Simulation summary

compound & case & method & remark & reaction enthalpy ΔH at T = 298 K [eV] \\
\hline
the reaction Co(tmeda)Cl2(g) + 6 SiHCl3(g) → CoSi(s) + tmeda(g) + 5 SiCl4(g) + 3 H2(g) & tmeda: tetramethylethylenediamine & ωB97M(2) with measured sublimation enthalpies and rev-vdW-DF2's formation energy of the solid & the same calculation in ωB97M-V missed its lab check & -1.19 \\
reaction Ti(CH3CH(CH3)O)4(g) + 2 SiH3CH3(g) → TiSi2(s) + 4 CH3C(CH3)O(g) + 2/3 CH3CCH(g) + 20/3 H2(g) & - & ωB97M-V with measured sublimation enthalpies and rev-vdW-DF2's formation energy of the solid & this method missed its lab check & 6.61 \\
net ALD reaction IrF$_6$ (g) + 3/4 Si$_2$H$_6$ (g) → Ir (s) + 3/2 SiF$_4$ (g) + 9/4 H$_2$ (g) & - & ωB97M-V with measured sublimation enthalpies & this method missed its lab check & -15.69 \\
reaction MoO2I2(g) + CH3OH(g) → Mo(s) + HCHO(g) + O2(g) + 2 HI(g) & - & ωB97M-V with measured sublimation enthalpies & this method missed its lab check & 4.72 \\
reaction Rh(EtCp)(cod)(g) + 15/2 N2H4(g) → Rh(s) + 15 HCN(g) + 18 H2(g) & cod: 1,5-cyclooctadiene & ωB97M(2) with measured sublimation enthalpies & the same calculation in ωB97M-V missed its lab check & 12.49 \\
the reaction 3 MoF6(g) + 7 SiH3CH3(g) → Mo3Si(s) + 6 SiF3CH3(g) + 10 H2(g) + CH4(g) & - & CCSD(T) with measured sublimation enthalpies and rev-vdW-DF2's formation energy of the solid & - & -30.88 \\
reaction Co(Me-amd)2(g) + 2 SiH4(g) → CoSi2(s) + HMe-amd(g) + CH3NCNCH3(g) + 1/2 C2H4(g) + 4 H2(g) & HMe-amd: N,N'-dimethylacetamidine, Me-amd: N,N'-dimethylacetamidinate & ωB97M-V with measured sublimation enthalpies and rev-vdW-DF2's formation energy of the solid & this method missed its lab check & -1.21 \\
reaction 31 NiCp2(g) + 12 SiCl4(g) + 55 H2(g) → Ni31Si12(s) + 62 CpH(g) + 48 HCl(g) & - & ωB97M(2) with measured sublimation enthalpies and rev-vdW-DF2's formation energy of the solid & the same calculation in ωB97M-V missed its lab check & 20.07 \\
reaction Ni(EtCp)2(g) + Al(C2H5)3(g) → NiAl(s) + 2 cyclo[C(CHCH3)CHCHCHCH](g) + 3 C2H4(g) + 5/2 H2(g) & - & ωB97M-V with measured sublimation enthalpies and rev-vdW-DF2's formation energy of the solid & this method missed its lab check & 2.79 \\
reaction CoH(PF3)4(g) + Al(C2H5)3(g) → CoAl(s) + 4 PF3(g) + 3 C2H4(g) + 2 H2(g) & - & ωB97M(2) with measured sublimation enthalpies and rev-vdW-DF2's formation energy of the solid & the same calculation in ωB97M-V missed its lab check & 5.37 \\
reaction 6 Al(N(CH3)2)3(g) + 1/2 [ScI3]2(g) → Al3Sc(s) + 3 AlI(g) + 18 CH3NCH2(g) + 9 H2(g) & - & ωB97M-V with measured sublimation enthalpies and rev-vdW-DF2's formation energy of the solid & this method missed its lab check & 29.65 \\
reaction Ru(Me-amd)2(CO)2(g) + 4 (CH3)2NNH2(g) → Ru(s) + 4 CH3NCH2(g) + 8 HCN(g) + 2 CO(g) + 11 H2(g) & Me-amd: N,N'-dimethylacetamidinate & CCSD(T) with measured sublimation enthalpies & - & 11.20 \\
the reaction Ti(CH3CH(CH3)O)4(g) + 5 Al(CH3)3(g) → TiAl(s) + 4 Al(CH3CH(CH3)O)(CH3)2(g) + 7/3 CH3CCH(g) + 35/6 H2(g) & - & ωB97M-V with measured sublimation enthalpies and rev-vdW-DF2's formation energy of the solid & this method missed its lab check & 5.44 \\
the reaction RhCl(PF3)2(g) + 2 Al(CH3)3(g) → RhAl(s) + Al(CH3)2Cl(g) + 2 PF3(g) + 4 CH3(g) & - & CCSD(T) with measured sublimation enthalpies and rev-vdW-DF2's formation energy of the solid & - & 3.10 \\
reaction Ni(iPr-dad)2(g) + 2 SiH2Cl2(g) → NiSi(s) + SiCl2(g) + 2 CH3CN(g) + 5 C2H2(g) + 2 HCN(g) + 8 H2(g) + 2 HCl(g) & iPr-dad: 1,4-diisopropyl-1,4-diazabutadiene & ωB97M(2) with measured sublimation enthalpies and rev-vdW-DF2's formation energy of the solid & the same calculation in ωB97M-V missed its lab check & 18.62 \\
reaction 5 TaF5(g) + 37/4 SiHCl3(g) + 37/4 H2(g) → Ta5Si3(s) + 25/4 SiF4(g) + 111/4 HCl(g) & - & CCSD(T) with measured sublimation enthalpies and rev-vdW-DF2's formation energy of the solid & - & 7.88 \\